DFT results

Compound	Space group	System	Functional	Remark	Result
Pb2GaNbO6	P4/mmm, No. 123	(100) in-plane biaxial strain of +1%	DFT-PBEsol	-	hole mass (harmonic mean over directions) 0.488 m_e; energy relative to the unstrained cell 2.278 meV/atom; mean in-plane stress, positive in tension 3.177 GPa
SnSi4C5	R3m, No. 160	(0001) in-plane biaxial strain of -1.5%	LAK	-	hole mass (harmonic mean over directions) 0.626 m_e; energy relative to the unstrained cell 8.871 meV/atom; mean in-plane stress, positive in tension -8.180 GPa
Pb7S6Se	C2/m, No. 12	+2% axial strain along [001] at fixed cross-section	DFT-PBE	-	hole mass (harmonic mean over directions) 0.157 m_e; energy relative to the unstrained cell 2.513 meV/atom; uniaxial stress, positive in tension 1.521 GPa
Li2TaNbO6	R3, No. 146	(0001) in-plane biaxial strain of -0.8%	DFT-PBEsol	-	hole mass (harmonic mean over directions) 2.066 m_e; energy relative to the unstrained cell 1.091 meV/atom; mean in-plane stress, positive in tension -1.863 GPa
Li2InCl5	I4/m, No. 87	-	DFT (LDA)	doubtful	hole mass (harmonic mean over directions) 3.266 m_e
cubic calcium zirconium oxide	-	-	DFT (LDA)	doubtful	hole mass (harmonic mean over directions) 1.255 m_e
ZrI4	P2/c	-	r²SCAN+D3(BJ)	-	hole mass (harmonic mean over directions) 0.727 m_e
Zr3GeSi2N8	Pm, No. 6	-	RPBE	-	hole mass (harmonic mean over directions) 1.442 m_e
Ti2SiGeN4O2	P1, No. 1	(001) in-plane biaxial strain of -1%	DFT-PBEsol	-	hole mass (harmonic mean over directions) 1.660 m_e; energy relative to the unstrained cell 1.566 meV/atom; mean in-plane stress, positive in tension -1.387 GPa
ZrSnPtSe6	R3, No. 146	-	rev-vdW-DF2	-	hole mass (harmonic mean over directions) 0.400 m_e
Mg2ZnO3	P3m1, No. 156	(0001) in-plane biaxial strain of -0.8%	DFT-PBEsol	-	hole mass (harmonic mean over directions) 0.980 m_e; energy relative to the unstrained cell 0.990 meV/atom; mean in-plane stress, positive in tension -1.551 GPa
monoclinic HfO2	P21/c	+3.6% shear strain between [100] and [010]	DFT-PBE	-	hole mass (harmonic mean over directions) 2.401 m_e; energy relative to the unstrained cell 6.189 meV/atom; shear stress 4.702 GPa
Hf3ZrS8	C2/m	+3% uniaxial strain along [001], other dimensions held	rev-vdW-DF2	-	hole mass (harmonic mean over directions) 0.693 m_e; energy relative to the unstrained cell 8.847 meV/atom; uniaxial stress, positive in tension 4.260 GPa
Al3PAs2	P3m1, No. 156	in the unit cell of Ga3PAs2	DFT-PBEsol	-	hole mass (harmonic mean over directions) 0.273 m_e; shear modulus (Hill average) 41.47 GPa; Young's modulus (Hill average) 106.3 GPa; elastic constant C11 145.1 GPa; elastic constant C12 53.94 GPa
LaLuCu2O4	C2/m, No. 12	-	DFT-PBE	-	hole mass (harmonic mean over directions) 2.304 m_e
molybdenum(IV) sulfide	-	freestanding sheet, biaxial in-plane strain ε = +3%	DFT (LDA)	-	hole mass (harmonic mean over directions) 2.238 m_e; energy relative to the unstrained cell 25.68 meV/atom; mean in-plane stress, positive in tension 4.829 N/m
ScY3O6	P-3m1	on the lattice of ScIn3O6	DFT-PBE	doubtful	hole mass (harmonic mean over directions) 2.857 m_e
LuInGa2O6	P-3m1	on the lattice of ScInGa2O6	DFT-PBEsol	doubtful	hole mass (harmonic mean over directions) 2.027 m_e
NaLi2F3	P2/m	-	DFT (LDA)	doubtful	hole mass (harmonic mean over directions) 2.517 m_e
Ca3Mn2O7	Cmcm, No. 63	(001) in-plane biaxial strain of -3.6%	DFT-PBEsol	doubtful: the gap is so narrow that the bands may be inverted	hole mass (harmonic mean over directions) 2.284 m_e
manganese diiodide	C2/m, No. 12	+3.6% axial strain along [010] at fixed cross-section	mBJ	doubtful	hole mass (harmonic mean over directions) 1.159 m_e
InGa2Al2N5	R3m, No. 160	-	WC	-	hole mass (harmonic mean over directions) 0.607 m_e
Sc4InN5	R-3m, No. 166	ε_[11-20] = +0.5%, uniaxial	DFT (LDA)	-	hole mass (harmonic mean over directions) 0.377 m_e; energy relative to the unstrained cell 0.303 meV/atom; uniaxial stress, positive in tension 1.927 GPa
HfSiC2	P3m1, No. 156	(11-20) in-plane biaxial strain of -1%	PBE+SOC	doubtful	hole mass (harmonic mean over directions) 0.833 m_e